Simulation summary

At the r2SCAN+rVV10 level, Pa₂PBr₂ (space group C2/m) shows a Fermi-level DOS including spin-orbit effects of 0.69 per eV per atom.
According to DFT (r2SCAN), CoHf₃ (space group Cmcm) has a Fermi-level DOS including spin-orbit effects of 0.98 per eV per atom and a cohesive energy per atom with spin-orbit coupling (SOC) of 5.84 eV atom⁻¹.
At the DFT (r2SCAN) level, Pd₆Sb₂Se (space group P6̄2m) shows a Fermi-level DOS including spin-orbit effects of 0.65 per eV per atom.
At the DFT (r2SCAN) level, Sr2Pt2Al (space group Fdd2) shows a Fermi-level DOS including spin-orbit effects of 0.46 per eV per atom.
At the DFT (r2SCAN) level, Ag2Ga2Sn (space group C2/m) shows a Fermi-level DOS including spin-orbit effects of 0.30 per eV per atom.
According to DFT (r2SCAN), Pu2Ni4GaSi3 (space group P-4m2) has a Fermi-level DOS including spin-orbit effects of 0.89 per eV per atom.
According to DFT (r2SCAN), Ni₂PrSb₂ (space group I4/mmm) has a Fermi-level DOS including spin-orbit effects of 0.36 per eV per atom.
At the r2SCAN+rVV10 level, Ti₂PuNa₃Te₆ (space group C2/m) shows a Fermi-level DOS including spin-orbit effects of 0.35 per eV per atom.
At the DFT (r2SCAN) level, Au₂RhMg₃Y₃ (space group P6̄2m) shows a Fermi-level DOS including spin-orbit effects of 0.86 per eV per atom.
According to DFT (r2SCAN), PtPd₂Ni (space group C2/m) has a Fermi-level DOS including spin-orbit effects of 0.95 per eV per atom.
At the DFT (r2SCAN) level, HfMnGe (space group P4/nmm) shows a Fermi-level DOS including spin-orbit effects of 0.56 per eV per atom.
At the DFT (r2SCAN) level, Pd₈Mn₂Te (space group C2/m) shows a Fermi-level DOS including spin-orbit effects of 0.44 per eV per atom.
According to DFT (r2SCAN), Hf6MoFe5 (space group Cmmm) has a Fermi-level DOS including spin-orbit effects of 0.61 per eV per atom.
According to DFT (r2SCAN), UFe₂Rb₂S₄ (space group C2/m) has a Fermi-level DOS including spin-orbit effects of 0.25 per eV per atom.
At the DFT (r2SCAN) level, SnRh₂BaP (space group I4mm) shows a Fermi-level DOS including spin-orbit effects of 0.40 per eV per atom.
According to DFT (r2SCAN), Al₅NbHf₆ (space group Cmmm) has a Fermi-level DOS including spin-orbit effects of 0.63 per eV per atom and a cohesive energy per atom with spin-orbit coupling (SOC) of 5.37 eV atom⁻¹.
At the DFT (r2SCAN) level, Pt₂CaSi₂ (space group I4/mmm) shows a Fermi-level DOS including spin-orbit effects of 0.38 per eV per atom and a cohesive energy per atom with spin-orbit coupling (SOC) of 5.26 eV atom⁻¹.
According to DFT (r2SCAN), AuPt₂ZnO₆ (space group Cmmm) has a Fermi-level DOS including spin-orbit effects of 0.28 per eV per atom.
At the DFT (r2SCAN) level, Mn₂TiHf (space group P4/mmm) shows a Fermi-level DOS including spin-orbit effects of 1.14 per eV per atom and a cohesive energy per atom with spin-orbit coupling (SOC) of 4.35 eV atom⁻¹.
According to DFT (r2SCAN), HfGa3 (space group I4/mmm) has a Fermi-level DOS including spin-orbit effects of 0.23 per eV per atom.
According to DFT (r2SCAN), Au₃PtBa₇ (space group Cm) has a Fermi-level DOS including spin-orbit effects of 0.74 per eV per atom.
According to DFT (r2SCAN), HfZrMoPd (space group F-43m) has a Fermi-level DOS including spin-orbit effects of 0.42 per eV per atom.
According to DFT (r2SCAN), AgPt₄La₂Sb₃ (space group P4̄m2) has a Fermi-level DOS including spin-orbit effects of 0.38 per eV per atom.
According to DFT (r2SCAN), Pt₃Te₂ (space group C2/c) has a Fermi-level DOS including spin-orbit effects of 0.41 per eV per atom.